First-principles data

According to r2SCAN meta-GGA, a Ga atom (bonded to 4 O at 1.83 to 1.87 Å) (the higher in coupling of 2 such) in amorphous In-Ga-Zn oxide (In:Ga:Zn = 1:3:6) (defect-free, quenched sample 7) (remark: such values missed their lab check; a learned potential made the glass) has a ⁷¹Ga quadrupole coupling constant (C_Q) of 10.7 MHz and an asymmetry parameter of the nuclear quadrupole interaction of 0.80.
At the r2SCAN meta-GGA level, the Oᵢ-Nᵢ complex in Si (net spin 0 μB at charge +1 and 1 μB at charge 0) (remark: one charge is never the lowest (negative U); one vibration describes it poorly; from an extrapolated curve; such barriers missed their lab check, and real ones can be far lower) shows an electron capture barrier Eb (classical, CCD, initial charge state q = +1) of 0.19 eV.
At the rev-vdW-DF2 level, solid C2F6Te2 (SMILES FC(F)(F)[Te][Te]C(F)(F)F) (molecular crystal, space group P21/c, 4 formula units per primitive cell) shows a mean Te-Te bond length of 2.705 Å, a mean r(Te–C) of 2.228 angstrom, a smallest intermolecular Te–Te separation of 3.75 angstrom, a smallest intermolecular F–F separation of 2.80 angstrom and a nearest Te–F distance between neighboring molecules of 3.52 angstrom.
At the RPBE at r2SCAN's lattice level, the Zr_Al-N_O complex in alpha-Al₂O₃ (charge 0, C1 symmetry) shows an average N–Al bond length over 2 bonds to the defect N of 1.861 angstrom.
At the rev-vdW-DF2 level, dissociation of adsorbed CH₃NH₂ into CH₂NH₂* and H* on Al-terminated ZrAl₃(110) (D0₂₃ structure) (remark: not checked against measurements) shows a reaction energy at infinite separation of the adsorbed species of -0.11 eV.
At the r2SCAN meta-GGA level, a Ga atom (neighbours O at 1.84, 1.86 and 1.96 Å; nearest metal Zn at 2.74 Å; 1.85 Å from the defect) with the most spin in its sphere at an O vacancy holding one H (charge 0; as H on metal; the missing O was bonded to 2 Ga and 1 Zn; nearest metals Zn at 1.6 Å, Ga at 1.9 Å, Ga at 2.7 Å, Zn at 2.8 Å and Zn at 3.6 Å) in low-density non-crystalline InGaZnO₄ (mass density 5.24 g/cm³) (remark: not checked against measurements; a learned potential made the glass; this method's Ga and In couplings were 30 to 70% too small in two measured radicals; the isotropic part lacks core polarization; this form is never the stable one in HSE06) shows a ⁶⁹Ga isotropic HFC constant of 2602 MHz, a ⁶⁹Ga hyperfine tensor principal component with the smallest absolute value of 2522 MHz, a ⁶⁹Ga hyperfine principal value (intermediate in magnitude) of 2523 MHz and a ⁶⁹Ga hyperfine tensor eigenvalue of greatest magnitude of 2762 MHz.
At the HSE06 on r2SCAN geometries level, a Zn atom (bonded to 5 O at 1.91 to 2.22 Å) in amorphous indium gallium zinc oxide with an atomic ratio of In:Ga:Zn = 3:2:1 (defect-free, quenched sample 7) (remark: such values missed their lab check; a learned potential made the glass) shows a ⁶⁷Zn NMR quadrupolar coupling parameter C_Q of 21.8 MHz.
According to DFT (PBEsol), the band of the antisymmetric As-H stretch of AsH2 bonded to Ge (one mode per cell) at the reacting site after the step AsH3(g) → AsH2* + H* (at the two atoms of one dimer (bare Ge and bare Ge)) on Ge(001)-2×1 surface without adsorbates (2.6 nm² cell) (remark: the product may have lower forms) has a band position (harmonic approximation) of 2075 cm⁻¹.
According to RPBE on r2SCAN geometries, vacancy-assisted Ta migration in Ti₃SiC₂ (P6₃/mmc) (starting from Ta on Si's site and a vacancy of Si, whose lowest pair has Ta moved to Ti's site) (remark: not checked against measurements; activation energies built on it missed their lab check) has an Em in the (001) plane of 1.17 eV and a highest transition-state energy among the impurity hops, referenced to the ground-state impurity–vacancy complex of 1.17 eV.
According to r2SCAN+rVV10 on rescaled rev-vdW-DF2 geometries, O diffusion into the Cu(100) surface (the most weakly bound atom of an adsorbed layer of 5.1 O atoms/nm² (3 per cell), with the others left on the surface, from its most stable site on the surface to that up to 2.15 Å deep) (remark: not checked against measurements) has an overall energy barrier without zero-point correction of 1.76 eV.
According to ωB97M-V//r2SCAN+rVV10 with a CCSD(T) cluster correction, the etch step (*N)2(*NH)Si(NH2) + HF(g) + HF(g) → (*N)(*NH)SiF(NH2) + *NH + HF(g) (HF breaking the Si-N back bond (to *N), with a second HF as the proton's relay) on β-Si3N4(0001) with 6.0 NH2 and 6.0 NH per nm² (1.50 nm² cell) (remark: r2SCAN+rVV10 missed its lab check on barriers; a higher saddle may lie on the way; the saddle covers only a later part of the step) has an activation energy Ea, referenced to the adsorbed state of 1.83 eV and a transition-state energy relative to the separated reactants of 0.54 eV.
At the DFT (PBEsol) level, VN (Fm3̄m) (in shear on (110) along [1-10], other stresses relaxed) (remark: in r2SCAN the structure is unstable, or nearly so, even before it's strained) shows a true shear stress τ at γ = 21% of 30.9 GPa and a true shear stress τ at γ = 24.5% of 30.0 GPa.
According to DD-PBE0 on r2SCAN geometries, an extra tin atom in amorphous SiO₂ with an OH content of one group per six Si atoms (charge 0, mean over cells) (remark: not checked against measurements; the glass is a bond-switching model; a lower path may be missing) has an activation barrier for moving 10 Å from the ground-state site of 2.84 eV.
At the r2SCAN+rVV10 level, the etch step (*O)3Si(CH3) + HF(g) + HF(g) → (*O)2SiF(CH3) + *OH + HF(g) (HF breaking the Si-O back bond, with a second HF as the proton's relay) on α-cristobalite SiO₂(101) surface with 4.9 Si-CH₃ groups per nm² (1.63 nm² cell) (remark: not checked against measurements; a better way to the gas may need less) shows an energy required to desorb the volatile reaction product of 0.23 eV.
According to r2SCAN meta-GGA, N on O's site next to a vacancy of O in beta-Ga2O3 (C2/m) (on the O site with 4 Ga neighbours at a mean 2.01 Å and the O site with 3 Ga neighbours at a mean 1.87 Å, net spin 0 μB at charge +3 and 1 μB at charge +2) (remark: the pair isn't bound at some charges; one charge would lose its carrier to a band; from an extrapolated curve; such barriers missed their lab check, and real ones can be far lower) has an electron capture barrier Eb (classical, CCD, initial charge state q = +3) of 0.02 eV.
At the r2SCAN meta-GGA level, TiO2 (I41/amd) (anatase structure, in tension along [001], other stresses relaxed) shows a lateral strain normal to both the tensile axis and [100] at 1% elongation of -0.3 %, a lateral strain normal to both the tensile axis and [100] at 2.5% elongation of -0.7 %, a lateral strain normal to both the tensile axis and [100] at 5% elongation of -1.5 %, a lateral strain normal to both the tensile axis and [100] at 7.5% elongation of -2.3 %, a lateral strain normal to both the tensile axis and [100] at 10% elongation of -3.0 % and a lateral strain normal to both the tensile axis and [100] at 12.5% elongation of -3.7 %.
At the RPBE on rescaled rev-vdW-DF2 geometries level, the Si-terminated C49-TiSi₂(021) surface with one Si atom 5.4 Å below it replaced by Ir (axes a < c < b) (remark: the same calculation in rev-vdW-DF2 missed its lab check on pure metals; the real surface would probably be partly covered by its own adatoms) shows a ΔE_sub (Ir from Ir(s), Si to Si(s)) of 0.83 eV.
According to r2SCAN+rVV10, wurtzite AlN in which Ti replaces 8.33% of the cations and C replaces 8.33% of the anions (stress-free, one quasi-random Al44Ti4C4N44 cell, uniform polarization reversal through the layered hexagonal structure) (remark: not checked against measurements) has a barrier height for polarization switching of 173.3 meV per formula unit, an energy of the switched state referenced to the as-built state, dopants staying on the same sites of 7.8 meV per formula unit and a ferroelectric polarization Ps along c, half of the total reversal 2P_s of 131.9 μC/cm².
According to ωB97M-V//ωB97X-D3(BJ), the gas-phase dissociative ionization e⁻ + Y(NH2)(OEt)2 → Y(OEt)2⁺ + NH2 + 2 e⁻ (remark: not checked against measurements) has a minimum energy thermochemically required for the reaction at 0 K of 9.44 eV.
At the RPBE//rev-vdW-DF2 level, SiCl₃* → SiCl₂* + Cl* on the Ni-terminated (100) surface of δ-Ni₂Si (b < a < c setting) with 5.7 SiCl/nm² preadsorbed (1.05 nm² cell) (remark: not checked against measurements; the layer rearranges into a higher form than its reference, and a lower one may exist) shows a reaction energy at infinite separation of the adsorbed species of -0.81 eV.
According to HSE06 hybrid DFT, the V_Y-V_O complex in cubic Y₂O₃ (Ia3̄) (charge -2, spin 1/2, on the Y site with 6 O at a mean 2.28 Å, about C1 symmetry, nucleus: O with 4 Y at 2.23 to 2.38 Å, 2.25 Å from the atom with the most spin) has an oxygen-17 hyperfine interaction tensor eigenvalue closest to zero of -7.57 MHz, an intermediate-magnitude principal value of the ¹⁷O hyperfine tensor of -7.63 MHz, a principal component of A(¹⁷O) with the largest absolute value of -11.8 MHz and a core contribution to the ¹⁷O Fermi contact term of 0.95 MHz.
According to r2SCAN+rVV10//rev-vdW-DF2, the reaction BH3* → BH2* + H* on Mo(110) precovered with 2.3 acac per nm² (1.75 nm² cell, acac: acetylacetonate) (remark: the same calculation in rev-vdW-DF2 missed its lab check on clean surfaces' barriers; the layer rearranges into a higher form than its reference, and a lower one may exist; the layer has a lower arrangement that the search missed; the barrier may be too high, as the path starts above the reactants' lowest state) has a reverse activation barrier from the separately adsorbed products of 0.57 eV.
At the HSE06 hybrid DFT level, interstitial H near the interface of nitrided SiO2 on Si0.75Ge0.25(110) strained to Si (5.1 Å into the amorphous SiO2 from interface 2, bonded to 1 O at charge +1, bonded to 1 Si at charge -1, Fermi level at the VBM of Si0.75Ge0.25, against H2 molecules) (remark: one site in one model; its depth differs with its charge; not checked against measurements) shows a defect formation energy in charge state +1 of 0.83 eV and a defect formation energy in charge state -1 of 1.86 eV.
According to r2SCAN+rVV10, Ho-doped tetragonal (P42/nmc) ZrO₂ with Ho on 12.5% of cation sites and compensating vacancies on 3.12% of O sites (stress-free, one quasi-random Zr28Ho4O62 cell) has an ECN of Ho of 7.8, a mean bond length around Ho of 2.333 angstrom, an ECN of Zr of 6.8, a mean bond length around Zr of 2.156 angstrom, an ECN of O of 3.5 and a mean bond length around O of 2.174 angstrom.